First-principles data

Hf1 O2 (Pca2₁), polar o-phase (b < c < a setting), uniaxial tensile stress along [010], lateral stresses relaxed / r2SCAN meta-GGA (remark: this method missed its lab check) / ideal tensile strength (first peak of the true stress) 42.8 GPa / ratio of the ideal strength to the Young's modulus 0.124
amorphous In-Ga-Zn oxide (In:Ga:Zn = 3:2:1), In atom (bonded to 5 O; 2.50 Å from the defect) at interstitial H (charge -1; as a hydroxyl; nearest metals In at 2.4 Å, Zn at 2.4 Å, In at 2.5 Å, Ga at 2.6 Å and In at 3.1 Å) / LAK on r2SCAN geometries (remark: such values missed their lab check, which had only other elements; a learned potential made the glass; metals trap two of the electrons, and in HSE06 such forms are almost never as stable as charge +1) / quadrupole coupling C_Q of ¹¹⁵In 101 MHz
clean Ge(100)-p(2×2) with buckled dimers, Cl atom (in Cl2Si; bonded to Si; one of 2 alike) of the adsorbed product of the step SiCl3* → SiCl2* + Cl* (earlier: Si2Cl6 dissociates at its bond to SiCl3; SiCl3 = trichlorosilyl), surface coverage 0.78 nm⁻² / r2SCAN on r2SCAN+rVV10 geometries (remark: the product may have lower forms) / Bader charge of Cl (ground state) -0.73 e / Bader charge of Cl (with the core hole, counting its charge) -0.01 e / adsorbate's gain of Bader electrons with the core hole (which overstates the charge transfer) 0.55 / range of the initial-state Cl 2p3/2 shifts over the like atoms (highest less lowest) 0.15 eV
pristine cobalt (0001) substrate, W atom (in F5W; bonded to 5 F, and to Co of the surface) of the adsorbed product of the step WF6 → WF5* + F*, surface coverage 1.19 nm⁻² / RPBE ΔSCF on r2SCAN+rVV10 geometries (remark: not checked against measurements; the product may have lower forms; about the mean of a spin-split line; less sure for a transition metal in a compound) / core-level W 4f7/2 binding-energy shift (relative to W bonded to 6 F in gaseous WF6, after adding the adsorbate-free surface's work function) -6.75 eV
rhombohedral LaAlO₃ (R3̄c), Co on the Al site (Co_Al), charge-state-specific ground-state geometry / r2SCAN meta-GGA (remark: rough, as the host's stress is far from linear; the supercell may bias an open shell's anisotropy; a doubtful electronic state; not checked against measurements) / slope of the formation energy with tensile biaxial strain in the (001) plane (charge +1, Fermi level at the valence band top) 1 meV/% / slope of the formation energy with tensile strain under uniaxial stress along [100] (charge +1, Fermi level at the valence band top) 0 meV/%
Al substitution for Si at the Si-terminated NiSi₂(111) ∥ Ti-terminated TiN(111) CSL interface, most open Si site, solute density 1/0.88 nm⁻², coincidence cell 7:12, twist 10.9°, ε(TiN) = -2.8%, -2.8% / r2SCAN meta-GGA (remark: not checked against measurements; an idealized interface, with no sites tried inside the TiN) / segregation energy from a substitutional site in bulk NiSi2 (negative if bound) 1.15 eV
Ru(cyclo[CH2CHCHCHCHCH])(CO)3 adsorbed on Al/Ru-terminated RuAl(110) / rev-vdW-DF2 (remark: a ligand is bound by another atom than usual) / longest C-C bond length within the adsorbate 1.53 Å / longest C-O bond length within the adsorbate 1.25 Å / Ru-O bond length within the adsorbate 2.35 Å
amorphous tin zinc oxide (Sn:Zn = 2:1 in atomic ratio) with interstitial hydrogen, E_F − E_CBM = 0, Δμ = 0 with respect to ½H₂ / DD-PBE0 (remark: a learned potential made the glass; not checked against measurements) / standard deviation over sites of the formation energy (charge +1) 0.17 eV / standard deviation over sites of the formation energy (charge -1, counting only the hydride at -1) 0.31 eV
TiO₂ (anatase, 16 f.u.) with Ti partially replaced by 2 In and 1 Mo, most stable arrangement identified, C2 cell fully relaxed at 0 GPa / r2SCAN+rVV10 (remark: not checked against measurements) / share of O in the valence band edge 0.96 / share of Ti in the conduction band edge 0.98
encounter complex of Mo(C₆H₆)(CO)₂ and H₂O en route to the oxidative-addition product MoH(C₆H₆)(OH)(CO)₂ in the gas phase, singlet spin state / PBE0-D3(BJ)//ωB97X-D3(BJ) (remark: not checked against measurements) / enthalpy at 298 K relative to the separated reactants -74.9 kJ/mol
C1 Si1 (F4̄3m), Fe on Si's site at the Si core of the Lomer edge dislocation, Burgers vector 1/2⟨110⟩, line along ⟨110⟩, glide plane (001), core structure: 5/7 ring, one defect per 12.3 Å of line / r2SCAN meta-GGA (remark: not checked against measurements; the crystal between the cell's cores is strongly sheared) / transition level above the bulk valence band (+1/0, at the core) 0.41 eV / transition level above the bulk valence band (0/-1, at the core) 1.01 eV / transition level above the bulk valence band (+1/0, in the bulk) 0.65 eV / transition level above the bulk valence band (0/-1, in the bulk) 0.93 eV
amorphous In-Ga-Zn oxide (In:Ga:Zn = 1:3:6), O atom (bonded to 1 In, 1 Ga and 2 Zn; 2.34 Å from the defect) at an O vacancy holding one H (charge +1; as H on metal; the missing O was bonded to 1 Ga and 3 Zn; nearest metals Zn at 1.6 Å, Ga at 2.3 Å, Zn at 2.5 Å, Ga at 3.0 Å and Zn at 3.2 Å) / r2SCAN meta-GGA (remark: not checked against measurements; a learned potential made the glass; without the cell's charged background, about 0.2 eV higher per unit of positive charge; with the core hole its sign may differ) / initial-state O 1s binding-energy shift (relative to its element's mean in the defect-free film) 0.67 eV / initial-state O 1s binding-energy shift (relative to the same atom without the defect) 0.51 eV
amorphous InGaO_x (In/Ga = 1/1), O atom (bonded to 1 In and 2 Ga; to 1 In and 3 Ga without the defect; 1.57 Å from the defect) at an O vacancy (charge +2; the missing O was bonded to 3 Ga; nearest metals Ga at 2.2 Å, Ga at 2.2 Å, Ga at 2.8 Å, Ga at 2.9 Å and Ga at 3.5 Å) / r2SCAN meta-GGA (remark: such values missed their lab check; a learned potential made the glass) / quadrupole coupling C_Q of ¹⁷O 5.56 MHz / field-gradient asymmetry η 0.38
RuCl₄* → RuCl₃* + Cl* on Ru/Si-terminated RuSi(110) (CsCl-type) with 6.2 Cl per nm² already adsorbed, surface cell area 0.97 nm² / r2SCAN+rVV10//rev-vdW-DF2 (remark: the same calculation in rev-vdW-DF2 missed its lab check on clean surfaces' barriers; the surface itself rearranges; the layer rearranges into a higher form than its reference, and a lower one may exist; an adsorbed state may be short-lived; the saddle has no imaginary mode on a rigid slab; the search may have missed a lower arrangement of the layer; may be bound too weakly, as this method favours another spin) / activation barrier from the adsorbed reactant 0.18 eV
the third intermediate in the aqueous cleavage of the Si-O bond of SiF3-OSi(OH)3 (a cluster model of SiO2) by HF2⁻, 2 further explicit waters, etchant at 1 mol/L, associative path; at this point: adduct / ωB97M-V/SMD//B3LYP-D4 / Si-O Wiberg bond order (bond to the leaving group) 0.36 / intrinsic atomic orbital charge on the central Si 2.01 e / intrinsic atomic orbital charge on the leaving O -0.86 e
Ga1 P1 (F4̄3m), interstitial He at the coherent twin boundary on (111), rotational twin boundary, q = 0, energies referenced to the lowest-energy site in the bulk / PBEsol on rescaled r2SCAN geometries (VASP) (remark: not checked against measurements) / site energy (0.1 Å from the fault's middle towards the anion face, beside 3 Ga and 3 P) -0.208 eV
Al1 Mo3 (Pm3̄n), vacancy-mediated La diffusion, Mo-substitutional, in a pair with V_Mo, rich limits at Δμ_i = 0 or zero vacancy formation energy, whichever is reached first, without other compounds / optB86b-vdW on r2SCAN geometries (remark: the same calculation in r2SCAN missed its lab check; diffusion in real samples may be far faster) / activation energy of diffusion with equilibrium vacancies (Mo-rich) 5.43 eV / activation energy of diffusion with equilibrium vacancies (Al-rich) 5.12 eV
amorphous InZnO_x (In/Zn = 1/2), 13 non-hydroxyl O atoms (those within 4 Å of the defect) at interstitial H (charge -1; as a hydroxyl; nearest metals Zn at 2.5 Å, In at 2.8 Å, Zn at 2.9 Å, Zn at 3.1 Å and In at 3.1 Å) / r2SCAN meta-GGA (remark: not checked against measurements; a learned potential made the glass; it may ionize in a larger cell; metals trap two of the electrons, and in HSE06 such forms are almost never as stable as charge +1; without the cell's charged background, about 0.2 eV higher per unit of positive charge) / mean initial-state O 1s binding-energy shift (relative to the same atoms without the defect) 0.03 eV
Hf1 O4 Si1 (I4₁/amd), P–La complex (P_Si–La_Hf), charge-state-specific ground-state geometry / HSE06 hybrid DFT (remark: not checked against measurements) / relaxation volume (charge 0) 15.9 Å³ / slope of the formation energy with tensile biaxial strain in the (001) plane (charge 0) -363 meV/% / slope of the formation energy with tensile strain under uniaxial stress along [100] (charge 0, minimum over orientations) -175 meV/% / slope of the formation energy with tensile strain under uniaxial stress along [100] (charge 0, maximum over orientations) -170 meV/%
low-cristobalite SiO₂ (101) facet carrying trimethylsilyloxy groups at 2.4/nm² and OH at 2.4/nm², S atom (bonded to O of the surface; accepting 2 H bonds from O) of adsorbed atomic S, surface coverage 0.61 nm⁻² / r2SCAN ΔSCF on r2SCAN+rVV10 geometries (remark: not checked against measurements; one of several forms of this termination; at best metastable, as a reacted form is lower; less sure, as electrons probably drifted into a level that the hole pulls down) / core-level S 2p3/2 binding-energy shift (relative to S bonded to 2 H in gaseous H2S) -2.50 eV / final-state (screening) part of the S 2p3/2 shift (relative to S bonded to 2 H in gaseous H2S) -2.05 eV
a single Fe adatom on Ag(100) / transition-state theory on RPBE with r2SCAN+rVV10's prefactor (remark: the same calculation in r2SCAN+rVV10 missed its lab check on barriers; the prefactor is assumed, and may be tenfold off) / rate per path of exchange with a surface atom (25 °C) 1.3e+08 s⁻¹ / rate per path of exchange with a surface atom (100 °C) 1e+09 s⁻¹ / rate per path of exchange with a surface atom (250 °C) 1.1e+10 s⁻¹ / rate per path of exchange with a surface atom (400 °C) 4.1e+10 s⁻¹
elementary step SiCl₄* → SiCl₃* + Cl* on the P-precovered (10.2 per nm²) Si-terminated IrSi(011) surface, axes b < a < c, surface cell area 1.57 nm² / r2SCAN+rVV10//rev-vdW-DF2 (remark: the same calculation in rev-vdW-DF2 missed its lab check on clean surfaces' barriers; DFT didn't follow the whole path) / activation barrier from the adsorbed reactant 0.74 eV / energy of the transition state relative to the gas-phase reactant 0.36 eV
reaction Al(iPr-amd)I* → Al(iPr-amd)* + I* on Al/Cu-terminated θ-CuAl2(101), iPr-amd: N,N'-diisopropylacetamidinate / harmonic transition-state theory on RPBE//rev-vdW-DF2 / log10 of the forward rate constant in s⁻¹ (200 °C) 13.0 / log10 of the forward rate constant in s⁻¹ (300 °C) 13.1 / log10 of the forward rate constant in s⁻¹ (400 °C) 13.1 / log10 of the backward rate constant in s⁻¹ (300 °C, per site at unit coverages) 8.1
bare hexagonal La2O3(0001), Hf atom (bonded to 4 N, and to O of the surface) of intact adsorbed Hf(NMe2)4, coverage 0.83 per nm² / HSE06 ΔSCF on r2SCAN+rVV10 geometries (remark: its lab check passed, but had no case like this; its calibration, in a metal, may not carry over; a little less sure, as it converged slowly; less sure for a transition metal in a compound) / core-level Hf 4f7/2 binding energy (from the vacuum level of the adsorbate-free surface, calibrated to one measured line) 19.95 eV